Computed values

Calculations on an ordered monolayer of the silanetriol C11H27NO3Si (O-H* + R-Si(OH)3 → O-Si(OH)2R* + H2O, R = 11-aminoundecyl) on α-cristobalite SiO2(101) (4.9 single silanols/nm²) (molecules packed at 2.45 per nm², 1 to a cell) with rev-vdW-DF2 (remark: this kind of calculation missed its lab check; the silanes aren't cross-linked) yield a monolayer thickness d between the uppermost atoms of the uncoated substrate and of the molecules, neglecting H of 8.4 Å.
With rev-vdW-DF2, we obtain for an ordered monolayer of the carboxylic acid C3H6O2 (R-COOH → RCOO* + ½ H2, R = ethyl) on bare Co(0001) surface (molecules packed at 4.76 per nm², 1 to a cell) (remark: this kind of calculation missed its lab check) a monolayer thickness d between the uppermost atoms of the uncoated substrate and of the molecules, neglecting H of 4.5 Å.
Calculations on an ordered monolayer of the silanetriol C4H12O3Si (O-H* + R-Si(OH)3 → O-Si(OH)2R* + H2O, R = butyl) on α-Al2O3(0001) (hydroxylated, 15.3 μ-OH/nm²) (molecules packed at 5.11 per nm², 1 to a cell) with rev-vdW-DF2 (remark: this kind of calculation missed its lab check; the silanes aren't cross-linked) yield a monolayer thickness d between the uppermost atoms of the uncoated substrate and of the molecules, neglecting H of 7.2 Å.
Calculations on an ordered monolayer of the carboxylic acid C7H6O2 (R-COOH → RCOO* + H*, R = phenyl, H* on a surface anion) on bare m-WO3(001) surface (molecules packed at 3.69 per nm², 2 to a cell) with rev-vdW-DF2 (remark: this kind of calculation missed its lab check; protons moved, so the layer isn't quite the equation's product) yield a monolayer thickness d between the uppermost atoms of the uncoated substrate and of the molecules, neglecting H of 4.3 Å.
Calculations on an ordered monolayer of the amine C18H39N (R-NH2 → RNH2*, R = octadecyl) on bare W(110) surface (molecules packed at 4.72 per nm², 1 to a cell) with rev-vdW-DF2 (remark: this kind of calculation missed its lab check) yield a monolayer thickness d between the uppermost atoms of the uncoated substrate and of the molecules, neglecting H of 21.9 Å.
Calculations on an ordered monolayer of the phosphonic acid C12H27O3P (R-PO(OH)2 → RPO3H* + ½ H2, R = dodecyl) on bare Cu(111) surface (molecules packed at 4.55 per nm², 1 to a cell) with rev-vdW-DF2 (remark: this kind of calculation missed its lab check) yield a monolayer thickness d between the uppermost atoms of the uncoated substrate and of the molecules, neglecting H of 14.9 Å.
With rev-vdW-DF2, we obtain for an ordered monolayer of the thiol C12H26S (R-SH → RS* + ½ H2, R = dodecyl) on bare Pt(111) surface (molecules packed at 5 per nm², 1 to a cell) (remark: this kind of calculation missed its lab check) a monolayer thickness d between the uppermost atoms of the uncoated substrate and of the molecules, neglecting H of 15.1 Å.
With rev-vdW-DF2, we obtain for an ordered monolayer of the carboxylic acid C3H6O2 (R-COOH → RCOO* + H*, R = ethyl, H* on a surface anion) on TiO2 (anatase, (101) surface, no adsorbates) (molecules packed at 2.58 per nm², 1 to a cell) (remark: this kind of calculation missed its lab check) a monolayer thickness d between the uppermost atoms of the uncoated substrate and of the molecules, neglecting H of 3.1 Å.
With rev-vdW-DF2, we obtain for an ordered monolayer of the alkene C8H3F5 (Si-H* + R-CH=CH2 → Si-CH2CH2R*, R = pentafluorophenyl) on 2×1 reconstruction of Si(100) with one H at each end of every dimer (molecules packed at 3.38 per nm², 2 to a cell) (remark: this kind of calculation missed its lab check) a monolayer thickness d between the uppermost atoms of the uncoated substrate and of the molecules, neglecting H of 7.9 Å.
Calculations on an ordered monolayer of the thiol C12H10S (R-SH → RS* + ½ H2, R = biphenyl-4-yl) on bare TiN(100) surface (molecules packed at 4.48 per nm², 2 to a cell) with rev-vdW-DF2 (remark: this kind of calculation missed its lab check) yield a monolayer thickness d between the uppermost atoms of the uncoated substrate and of the molecules, neglecting H of 9.7 Å.
With rev-vdW-DF2, we obtain for an ordered monolayer of the alcohol C12H26O (R-OH → RO* + H*, R = dodecyl, H* on a surface anion) on bare monoclinic HfO2(001) (2.53 molecules per nm², 2 per cell) (remark: this kind of calculation missed its lab check; includes a rearrangement of the surface) a monolayer thickness d between the uppermost atoms of the uncoated substrate and of the molecules, neglecting H of 8.2 Å.
Calculations on an ordered monolayer of the carboxylic acid C9H18O2 (R-COOH → RCOO* + H*, R = octyl, H* on a surface anion) on bare Cu2O(111) surface (molecules packed at 3.23 per nm², 1 to a cell) with rev-vdW-DF2 (remark: this kind of calculation missed its lab check; a non-stoichiometric surface may be more stable; protons moved, so the layer isn't quite the equation's product; includes a rearrangement of the surface) yield a monolayer thickness d between the uppermost atoms of the uncoated substrate and of the molecules, neglecting H of 8.6 Å.
Calculations on an ordered monolayer of the carboxylic acid C7H6O2 (R-COOH → RCOO* + ½ H2, R = phenyl) on bare Mo(110) (3.58 molecules per nm², 1 per cell) with rev-vdW-DF2 (remark: this kind of calculation missed its lab check; a carboxylate has bent over, and binds through its carbon too) yield a monolayer thickness d between the uppermost atoms of the uncoated substrate and of the molecules, neglecting H of 5.3 Å.
With rev-vdW-DF2, we obtain for an ordered monolayer of the alkyne C20H38 (R-C≡CH → RCC* + ½ H2, R = octadecyl) on bare Au(111) surface (molecules packed at 4.58 per nm², 1 to a cell) (remark: this kind of calculation missed its lab check; without the herringbone reconstruction) a monolayer thickness d between the uppermost atoms of the uncoated substrate and of the molecules, neglecting H of 20.3 Å.